DFT results

At the optB88-vdW on rev-vdW-DF2 geometries level, an ordered monolayer of the thiol C18H38S (R-SH → RS* + ½ H2, R = octadecyl) on adsorbate-free ZrN(100) (remark: not checked against measurements; a small difference, which magnifies errors) shows a ΔE per added molecule (3.18 → 3.82 molecules/nm², ΔE < 0 favorable) of -4.6 eV and a ΔE per added molecule (3.82 → 4.77 molecules/nm², ΔE < 0 favorable) of -3.3 eV.
According to BEEF-vdW on rev-vdW-DF2 geometries, an ordered monolayer of the phosphonic acid C8H19O3P (R-PO(OH)2 → RPO3* + H2, R = octyl) on bare Ni(111) (remark: not checked against measurements; a small difference, which magnifies errors) has a ΔE per added molecule (3.21 → 3.85 molecules/nm², ΔE < 0 favorable) of 1.6 eV and a ΔE per added molecule (3.85 → 4.81 molecules/nm², ΔE < 0 favorable) of -1.3 eV.
At the rev-vdW-DF2 level, an ordered monolayer of the amine C10H6F17N (R-NH2 → RNH2*, R = 1H,1H,2H,2H-perfluorodecyl) on adsorbate-free NiAl(110) (remark: not checked against measurements; a small difference, which magnifies errors) shows a ΔE per added molecule (2.47 → 2.89 molecules/nm², ΔE < 0 favorable) of -1.2 eV and a ΔE per added molecule (2.89 → 3.46 molecules/nm², ΔE < 0 favorable) of -1.2 eV.
At the optB88-vdW on rev-vdW-DF2 geometries level, an ordered monolayer of the phosphonic acid C6H7O3P (R-PO(OH)2 → RPO3H* + H*, R = phenyl, H* on a surface anion) on bare tetragonal SrTiO3(001), SrO-ended (remark: not checked against measurements; a small difference, which magnifies errors; at one density or more, protons moved, so the layer isn't quite the equation's product) shows a ΔE per added molecule (3.30 → 4.95 molecules/nm², ΔE < 0 favorable) of -3.0 eV.
According to BEEF-vdW on rev-vdW-DF2 geometries, an ordered monolayer of the phosphonic acid C12H27O3P (R-PO(OH)2 → RPO3H* + H*, R = dodecyl, H* on a surface anion) on adsorbate-free AlN(10-10) (remark: not checked against measurements; a small difference, which magnifies errors; at one density or more, protons moved, so the layer isn't quite the equation's product; at one density or more, the molecules pull a cation off the surface, and may etch it) has a ΔE per added molecule (3.24 → 4.32 molecules/nm², ΔE < 0 favorable) of -3.1 eV.
At the rev-vdW-DF2 level, an ordered monolayer of the phosphonic acid C8H19O3P (R-PO(OH)2 → RPO3* + H2, R = octyl) on pristine (111) facet of Al (remark: not checked against measurements; a thicker slab binds a little more weakly; a small difference, which magnifies errors) shows a ΔE per added molecule (3.63 → 4.15 molecules/nm², ΔE < 0 favorable) of -3.9 eV.
According to r²SCAN+rVV10 on rev-vdW-DF2 geometries, an ordered monolayer of the phosphonic acid C10H6F17O3P (R-PO(OH)2 → RPO3* + H2, R = 1H,1H,2H,2H-perfluorodecyl) on pristine (111) facet of Au (remark: not checked against measurements; without the herringbone reconstruction; a small difference, which magnifies errors) has a ΔE per added molecule (2.29 → 2.75 molecules/nm², ΔE < 0 favorable) of -0.1 eV and a ΔE per added molecule (2.75 → 3.43 molecules/nm², ΔE < 0 favorable) of 0.4 eV.
According to optB88-vdW on rev-vdW-DF2 geometries, an ordered monolayer of the amine C6H7N (R-NH2 → RNH2*, R = phenyl) on bare Rh(111) (remark: not checked against measurements; a small difference, which magnifies errors) has a ΔE per added molecule (3.22 → 4.02 molecules/nm², ΔE < 0 favorable) of -0.7 eV.
According to optB88-vdW on rev-vdW-DF2 geometries, an ordered monolayer of the carboxylic acid C13H26O2 (R-COOH → RCOO* + ½ H2, R = dodecyl) on adsorbate-free RuAl(110) (remark: not checked against measurements; r2SCAN+rVV10's magnetism here may be an artefact; a small difference, which magnifies errors) has a ΔE per added molecule (3.19 → 3.99 molecules/nm², ΔE < 0 favorable) of -2.9 eV and a ΔE per added molecule (3.99 → 5.32 molecules/nm², ΔE < 0 favorable) of -3.1 eV.
According to r²SCAN+rVV10 on rev-vdW-DF2 geometries, an ordered monolayer of the aminosilane C10H12F5NSi (O-H* + R-SiMe2(NMe2) → O-SiMe2R* + HNMe2, R = pentafluorophenyl) on (0001) plane of low quartz (α-SiO2) with a silanol number of 9.7 OH/nm² (all geminal) (remark: not checked against measurements; a small difference, which magnifies errors) has a ΔE per added molecule (1.95 → 2.44 molecules/nm², ΔE < 0 favorable) of 0.1 eV.
At the optB88-vdW on rev-vdW-DF2 geometries level, an ordered monolayer of the carboxylic acid C7H6O2 (R-COOH → RCOO* + H*, R = phenyl, H* on a surface anion) on adsorbate-free RuO2(110) (remark: not checked against measurements; r2SCAN+rVV10's magnetism here may be an artefact; a small difference, which magnifies errors; at one density or more, not every molecule is bonded to the surface; at one density or more, protons moved, so the layer isn't quite the equation's product; at one density or more, without spin, though the layer may be magnetic) shows a ΔE per added molecule (3.40 → 5.10 molecules/nm², ΔE < 0 favorable) of -1.5 eV.
At the BEEF-vdW on rev-vdW-DF2 geometries level, an ordered monolayer of the phosphonic acid C6H6F9O3P (R-PO(OH)2 → RPO3H* + H*, R = 1H,1H,2H,2H-perfluorohexyl, H* on a surface anion) on bare rutile SnO2(110) (remark: not checked against measurements; sensitive to the slab's thickness; a small difference, which magnifies errors; at one density or more, protons moved, so the layer isn't quite the equation's product) shows a ΔE per added molecule (1.86 → 2.33 molecules/nm², ΔE < 0 favorable) of -3.2 eV.
At the BEEF-vdW on rev-vdW-DF2 geometries level, an ordered monolayer of the amine C12H27N (R-NH2 → RNH2*, R = dodecyl) on bare hexagonal La2O3(0001) (remark: not checked against measurements; a small difference, which magnifies errors) shows a ΔE per added molecule (2.99 → 3.74 molecules/nm², ΔE < 0 favorable) of -0.9 eV and a ΔE per added molecule (3.74 → 4.99 molecules/nm², ΔE < 0 favorable) of 2.0 eV.
At the rev-vdW-DF2 level, an ordered monolayer of the sulfonic acid C18H38O3S (R-SO3H → RSO3* + H*, R = octadecyl, H* on a surface anion) on unpassivated (110) face of rutile-structured TiO2 (remark: not checked against measurements; sensitive to the slab's thickness; a small difference, which magnifies errors; at one density or more, not every molecule is bonded to the surface; at one density or more, protons moved, so the layer isn't quite the equation's product) shows a ΔE per added molecule (3.49 → 5.23 molecules/nm², ΔE < 0 favorable) of -2.2 eV.
At the BEEF-vdW on rev-vdW-DF2 geometries level, an ordered monolayer of C6H6O (R-OH → RO* + ½ H2, R = phenyl) on bare Ag(111) (remark: not checked against measurements; a small difference, which magnifies errors) shows a ΔE per added molecule (3.47 → 3.97 molecules/nm², ΔE < 0 favorable) of -0.9 eV and a ΔE per added molecule (3.97 → 4.63 molecules/nm², ΔE < 0 favorable) of -0.4 eV.